DFT results

When YMg$_{2}$Au$_{8}$ [C2/m, No. 12] is calculated with r2SCAN, the C$_{44}$ is 37.0 GPa, the C$_{55}$ is 20.6 GPa, the C$_{66}$ is 34.5 GPa, the C$_{15}$ is -12.9 GPa, the C$_{25}$ is -3.7 GPa and the C$_{35}$ is 2.9 GPa.

We ran r2SCAN+rVV10 shifted to the HSE06 gap on C$_{10}$H$_{10}$N$_{8}$ [P2$_{1}$/c, No. 14] and found that its refractive index at 589 nm approximately along c* is 2.03, its n (λ = 589 nm, E at 5° to a) is 2.11 and its index of refraction along b at a wavelength of 589 nm is 3.68.

We ran r2SCAN+rVV10 on La3GeP [Pmmn] and found that its lanthanum 5d occupation number per atom is 2.1, its normalized first moment of the occupied La 5d projected density of states about E$_{F}$ is -1.98 eV, its lanthanum 4f occupation number per atom is 0.1, its normalized first moment of the occupied La 4f projected density of states about E$_{F}$ is -1.66 eV, its germanium 4s occupation number per atom is 1.4 and its normalized first moment of the occupied Ge 4s projected density of states about E$_{F}$ is -7.73 eV.

We ran r2SCAN on YScAg$_{4}$ [Cmmm, No. 65] and found that its N(E$_{F}$) is 0.37 per eV per atom.

When Zn$_{2}$Pt$_{3}$O$_{8}$ [C2/m, No. 12] is calculated with r2SCAN, the E$_{f}$ is -0.91 eV/atom.

When Sc2MgZn3 [P-3m1] is calculated with r2SCAN, the worst-axis resistivity scaling figure of merit ρ$_{0}$ × λ is 17.4 ×10⁻¹⁶ Ω m².

When Fe$_{4}$NiRh$_{5}$ [P4/mmm, No. 123] is calculated with r2SCAN, the N(E$_{F}$) is 0.49 per eV per atom.

We ran r2SCAN on the 119Sn Mössbauer spectrum of Y3Ga5SnO14 [P321] and found that its chemical isomer shift of tin relative to SnO$_{2}$ or CaSnO$_{3}$ is 0.13 mm/s, its Sn Mössbauer ΔE$_{Q}$ is 0.43 mm/s, its V$_{zz}$(Sn) is -5.13 ×10²¹ V/m² and its (V$_{xx}$ − V$_{yy}$)/V$_{zz}$ at the Sn site is 0.00.

When Ca2PtAu3Ge4 [P-4m2] is calculated with r2SCAN, the PDOS(E$_{F}$) of calcium 3d orbitals per eV per atom of Ca is 0.34, the PDOS(E$_{F}$) of platinum 5d orbitals per eV per atom of Pt is 0.47, the PDOS(E$_{F}$) of gold 5d orbitals per eV per atom of Au is 0.13, the PDOS(E$_{F}$) of germanium 4s orbitals per eV per atom of Ge is 0.077 and the PDOS(E$_{F}$) of germanium 4p orbitals per eV per atom of Ge is 0.49.

We ran r2SCAN on Rb$_{3}$CoRh$_{2}$S$_{6}$ [C2/m, No. 12] and found that its sulfur 3p occupation number per atom is 4.7 and its occupied S 3p band centre relative to the VBM is -3.12 eV.

We ran r2SCAN on YCo4Si [P-6m2] and found that its bulk modulus B$_{0}$ is 148 GPa.

We ran r2SCAN+rVV10 shifted to the HSE06 gap on Li$_{3}$VO$_{4}$·8H$_{2}$O [Pc, No. 7] and found that its refractive index at 589 nm approximately along c* is 1.58, its n (λ = 589 nm, E at 3° to a) is 1.59 and its index of refraction along b at a wavelength of 589 nm is 1.59.

We ran r2SCAN shifted to the HSE06 gap on CsLi$_{6}$BiO$_{6}$ [R-3m, No. 166] and found that its refractive index in the long-wavelength limit is 1.90, its optical permittivity ε$_{opt}$ is 3.60, its RI at 589 nm is 1.95, its long-wavelength refractive-index anisotropy is 0.068, its birefringence at 589 nm is 0.072 and its Abbe value is 21.

When Ba$_{2}$ScPuO$_{6}$ [Fm-3m, No. 225] is calculated with r2SCAN, the calculated E$_{gap}$ is 0.90 eV.

When CsAgAc$_{2}$F$_{8}$ [P2/m, No. 10] is calculated with r2SCAN, the calculated E$_{gap}$ is 3.62 eV.

We ran r2SCAN+rVV10 on CsTeCl6 [R-3m] and found that its magnetic moment is 0.00 μB per atom.

We ran r2SCAN+U on CuZnSi$_{2}$O$_{6}$ [C2/c, No. 15] and found that its convex hull distance ΔE$_{hull}$ is 39 meV per atom and its D$_{calc}$ is 4.22 g/cc.

We ran r2SCAN+rVV10 on MnAs$_{4}$S$_{7}$ [C2/m, No. 12] and found that its V$_{zz}$(Mn) is -1.87 ×10²¹ V/m², its (V$_{xx}$ − V$_{yy}$)/V$_{zz}$ at the Mn site is 0.29, its magnitude of the Mn quadrupole coupling constant is 15.0 MHz and its highest-frequency Mn NQR line is 4.41 MHz.

We ran r2SCAN on CoAgZn6 [P4/mmm] and found that its local magnetic moment on Co is 1.49 μB.

We ran r2SCAN+rVV10 on Na$_{2}$CeSbSe$_{4}$ [P2/m, No. 10] and found that its local magnetic moment on Ce is 1.01 μB.

We ran r2SCAN on Zr$_{3}$Mn$_{2}$Ga [P4/mmm, No. 123] and found that its absorptive part of the interband relative permittivity at 3 eV is 15 and its absorptive part of the interband relative permittivity at 5 eV is 8.6.

When CaAc$_{2}$IrO$_{6}$ [P2$_{1}$/c, No. 14] is calculated with r2SCAN, the first-neighbor distance r(Ir–O) is 2.01 Å, the first-neighbor distance r(Ca–O) is 2.25 Å and the first-neighbor distance r(Ac–O) is 2.50 Å.

We ran r2SCAN+rVV10 on germanium monosulfide [P4/m, No. 83] and found that its average QTAIM charge of Ge is 0.84 e and its average QTAIM charge of S is -0.84 e.

We ran r2SCAN on YMgAu$_{2}$ [P4/mmm, No. 123] and found that its absorptive part of the interband relative permittivity at 0.5 eV is 51, its absorptive part of the interband relative permittivity at 0.75 eV is 48, its absorptive part of the interband relative permittivity at 1 eV is 28, its absorptive part of the interband relative permittivity at 1.25 eV is 19, its absorptive part of the interband relative permittivity at 1.5 eV is 18 and its absorptive part of the interband relative permittivity at 2 eV is 8.6.

We ran r2SCAN on SrPdGaSn [R3m, No. 160] and found that its worst-axis resistivity scaling figure of merit ρ$_{0}$ × λ is 25.8 ×10⁻¹⁶ Ω m².

When MnPdAu$_{2}$ [I-4m2, No. 119] is calculated with r2SCAN, the first-neighbor distance r(Mn–Au) is 2.84 Å and the first-neighbor distance r(Pd–Au) is 2.84 Å.

When VNi$_{4}$Ir [Cmcm, No. 63] is calculated with r2SCAN, the magnetic moment is 0.14 μB per atom.

We ran r2SCAN on Sc$_{2}$HfC$_{2}$ [R-3m, No. 166] and found that its average QTAIM charge of Sc is 1.23 e, its average QTAIM charge of Hf is 2.04 e and its average QTAIM charge of C is -2.24 e.

We ran r2SCAN on La$_{3}$Au$_{5}$Zn$_{6}$ [Immm, No. 71] and found that its L* is 83, its a* value is -2, its CIE 1976 b* coordinate is 7 and its chroma in the CIE L*a*b* colour space is 7.

We ran r2SCAN on SrCo$_{2}$Al$_{3}$ [Cmcm, No. 63] and found that its worst-axis resistivity scaling figure of merit ρ$_{0}$ × λ is 46.6 ×10⁻¹⁶ Ω m².

When Ta$_{3}$W [R-3m, No. 166] is calculated with r2SCAN, the calculated SOC-corrected band gap is 0.00 eV.

When NbRhIrZn [F-43m, No. 216] is calculated with r2SCAN, the average volume per atom is 14.9 Å³ per atom.